First-principles data

## BaNb2O3(PO4)2 (R-3c, no. 167), calculated at 300 K
r2SCAN results
intragranular κ_lat along the a axis (grain size 100 nm): 1.6 W m-1 K-1
intragrain lattice thermal conductivity along b for a grain size of 100 nm: 1.6 W m-1 K-1
single-grain lattice thermal conductivity κl (c axis, 100 nm grain): 1.1 W m-1 K-1

## manganese fluorosilicate (R-3, no. 148), calculated at 300 K
r²SCAN+U results
intragranular κ_lat along the a axis (grain size 100 nm): 2.2 W m-1 K-1
intragrain lattice thermal conductivity along b for a grain size of 100 nm: 2.2 W m-1 K-1
single-grain lattice thermal conductivity κl (c axis, 100 nm grain): 3.0 W m-1 K-1

## chalcopyrite beryllium silicon nitride (I-42d, no. 122), calculated at 600 K
r2SCAN results
intragranular κ_lat along the a axis (grain size 100 nm): 41 W m-1 K-1
intragrain lattice thermal conductivity along b for a grain size of 100 nm: 41 W m-1 K-1
single-grain lattice thermal conductivity κl (c axis, 100 nm grain): 46 W m-1 K-1

## PdGeS3 (C2/m, no. 12), calculated at 300 K
r²SCAN+rVV10 results
intragranular κ_lat along the a axis (grain size 100 nm): 0.90 W m-1 K-1
intragrain lattice thermal conductivity along b for a grain size of 100 nm: 26 W m-1 K-1
single-grain lattice thermal conductivity κl (c axis, 100 nm grain): 1.2 W m-1 K-1

## NaGdO2 (I4_1/amd, no. 141), calculated at 600 K
r2SCAN results
intragranular κ_lat along the a axis (grain size 100 nm): 2.0 W m-1 K-1
intragrain lattice thermal conductivity along b for a grain size of 100 nm: 2.0 W m-1 K-1
single-grain lattice thermal conductivity κl (c axis, 100 nm grain): 1.9 W m-1 K-1

## CsAsOF4 (P21/c), at 300 K
r2SCAN results
intragranular κ_lat along the a axis (grain size 100 nm): 0.45 W m-1 K-1
intragrain lattice thermal conductivity along b for a grain size of 100 nm: 0.54 W m-1 K-1
single-grain lattice thermal conductivity κl (c axis, 100 nm grain): 0.51 W m-1 K-1

## Sr5Sb3F (I4/mcm), at 300 K
r²SCAN+rVV10 results
intragranular κ_lat along the a axis (grain size 100 nm): 0.81 W m-1 K-1
intragrain lattice thermal conductivity along b for a grain size of 100 nm: 0.81 W m-1 K-1
single-grain lattice thermal conductivity κl (c axis, 100 nm grain): 0.79 W m-1 K-1

## Al3O3N (R-3m, no. 166), calculated at 600 K
r2SCAN results
intragranular κ_lat along the a axis (grain size 100 nm): 12 W m-1 K-1
intragrain lattice thermal conductivity along b for a grain size of 100 nm: 12 W m-1 K-1
single-grain lattice thermal conductivity κl (c axis, 100 nm grain): 14 W m-1 K-1

## cerium vanadate (I4_1/amd, no. 141), calculated at 300 K
r²SCAN+U results
intragranular κ_lat along the a axis (grain size 100 nm): 4.7 W m-1 K-1
intragrain lattice thermal conductivity along b for a grain size of 100 nm: 4.7 W m-1 K-1
single-grain lattice thermal conductivity κl (c axis, 100 nm grain): 6.6 W m-1 K-1

## HgVO3 (P-1), at 300 K
r²SCAN+rVV10 results
intragranular κ_lat along the a axis (grain size 100 nm): 3.3 W m-1 K-1
intragrain lattice thermal conductivity along b for a grain size of 100 nm: 1.2 W m-1 K-1
single-grain lattice thermal conductivity κl (c axis, 100 nm grain): 1.4 W m-1 K-1

## beta-gallium(II) sulfide, calculated at 300 K
r²SCAN+rVV10 results
intragranular κ_lat along the a axis (grain size 100 nm): 18 W m-1 K-1
intragrain lattice thermal conductivity along b for a grain size of 100 nm: 18 W m-1 K-1
single-grain lattice thermal conductivity κl (c axis, 100 nm grain): 1.1 W m-1 K-1

## Rb2Pt(IO3)6 (R-3), at 600 K
r2SCAN results
intragranular κ_lat along the a axis (grain size 100 nm): 0.88 W m-1 K-1
intragrain lattice thermal conductivity along b for a grain size of 100 nm: 0.88 W m-1 K-1
single-grain lattice thermal conductivity κl (c axis, 100 nm grain): 0.83 W m-1 K-1

## Li2ZnW2O8 (P-1, no. 2), calculated at 300 K
r2SCAN results
intragranular κ_lat along the a axis (grain size 100 nm): 2.7 W m-1 K-1
intragrain lattice thermal conductivity along b for a grain size of 100 nm: 2.4 W m-1 K-1
single-grain lattice thermal conductivity κl (c axis, 100 nm grain): 2.5 W m-1 K-1

## ZnMnSe2 (P3m1), at 300 K
r2SCAN results
intragranular κ_lat along the a axis (grain size 100 nm): 5.7 W m-1 K-1
intragrain lattice thermal conductivity along b for a grain size of 100 nm: 5.7 W m-1 K-1
single-grain lattice thermal conductivity κl (c axis, 100 nm grain): 5.0 W m-1 K-1

## La2Si3O9 (P6_3/m, no. 176), calculated at 300 K
r2SCAN results
intragranular κ_lat along the a axis (grain size 100 nm): 2.5 W m-1 K-1
intragrain lattice thermal conductivity along b for a grain size of 100 nm: 2.5 W m-1 K-1
single-grain lattice thermal conductivity κl (c axis, 100 nm grain): 2.2 W m-1 K-1

## barium nickel tantalate (P-3m1, no. 164), calculated at 300 K
r²SCAN+U results
intragranular κ_lat along the a axis (grain size 100 nm): 4.6 W m-1 K-1
intragrain lattice thermal conductivity along b for a grain size of 100 nm: 4.6 W m-1 K-1
single-grain lattice thermal conductivity κl (c axis, 100 nm grain): 3.7 W m-1 K-1